Calculated properties

## the reaction Al(CH3)3Cl* → Al(CH3)2Cl* + CH3* on Rh(100)
RPBE//rev-vdW-DF2 results
remark: this method puts whole depositions too far uphill
reaction energy E_rxn, non-interacting separate adsorbates: -0.83 eV

## gaseous (CH2SiH2)3, name: 1,3,5-trisilacyclohexane
binary-encounter-Bethe (BEB) theory on G0W0 levels//ωB97X-D3(BJ) results
remark: not checked against measurements
total EI cross section (12 eV): 0.554 Å²
total EI cross section (15 eV): 3.35 Å²
total EI cross section (20 eV): 8.70 Å²
total EI cross section (30 eV): 15.8 Å²
total EI cross section (50 eV): 20.5 Å²
total EI cross section (70 eV): 21.0 Å²